{"compound": "Pt8In2P", "space_group": "P4/mmm", "system": "neutral In-on-Pt antisite (site 3 of 3), 33-atom cell", "method": "DFT-r2SCAN", "largest shift of a host atom [Å]": 0.231}
{"compound": "Ag5 Mg5 Sr2", "space_group": "Pmmm, No. 47", "method": "SevenNet-0 (machine-learned potential)", "shear modulus (Hill average) [GPa]": 19.26, "Young's modulus (Hill average) [GPa]": 50.69, "Poisson's ratio (Hill average)": 0.316, "longitudinal speed of sound in a polycrystal [km/s]": 3.837, "transverse speed of sound in a polycrystal [km/s]": 1.991, "elastic Debye temperature [K]": 230.6}
{"compound": "Sn2S3", "system": "neutral Sn vacancy (6-fold site) in a sheet, 30-atom cell", "method": "DFT-PBEsol", "remark": "doubtful", "ionization potential [eV]": 5.62}
{"compound": "Ir1 Sn4", "system": "(100) film, about 13 Å thick, with Pb for the outermost Sn", "method": "DFT-r2SCAN", "work function [eV]": 3.89}
{"compound": "Al1 In1 O3", "space_group": "R3c, No. 161", "system": "(11-20) surface plane, 7.7 Å film", "method": "r2SCAN+D3(BJ)-ATM", "remark": "doubtful: it includes the strain energy of another functional's geometry", "surface energy [J/m2]": 1.68}
{"compound": "As1 Au4 Ba2 P3 Sr2", "space_group": "C2, No. 5", "method": "DFT-HSE06", "density of states within about 0.4 eV of the Fermi level [states/eV per atom]": 0.124, "energy of mixing from BaSrAu2P2 and BaSrAu2As2 in the I-4m2 structure [meV/atom]": 2.032}
{"compound": "HfTa2Nb3N6", "space_group": "P-6m2", "system": "Zr substituting for Ta, 1 in 8", "method": "r2SCAN+D3(BJ)", "substitution energy [eV]": -1.13}
{"compound": "La3 P2", "space_group": "R-3m, No. 166", "system": "(11-20) surface plane, 4.1 Å film", "method": "WC", "remark": "doubtful: it includes the strain energy of another functional's geometry", "surface energy [J/m2]": 1.06}
{"compound": "rhombohedral Bi2Se3", "system": "tellurium replacing selenium (6-fold site), 1 in 21", "method": "HSE06+D3(BJ)", "theoretical widest gap near the Fermi level [eV]": 0.639, "theoretical gap between filled and empty levels [eV]": 0.639, "experimental value": "undoped Bi2Se3 (tetradymite, R-3m): band gap 0.27 eV (298 K)"}
{"compound": "S3 Te1 W2", "space_group": "P2/m, No. 10", "system": "sheet, 3 layers", "method": "HSE06+D3", "theoretical smallest direct gap [eV]": 1.897, "hole mass (harmonic mean over directions) [m_e]": 0.800}
{"compound": "Hf1 Mg3 Pd4", "space_group": "I4/mmm, No. 139", "system": "neutral hafnium vacancy defect, 32-atom cell, from the pure elements", "method": "DFT-PBEsol", "formation energy [eV]": 2.56}
{"compound": "Hf1 Mo4 N8 W3", "space_group": "Pm, No. 6", "method": "DFT-PBEsol", "formation energy [eV/atom]": -0.64}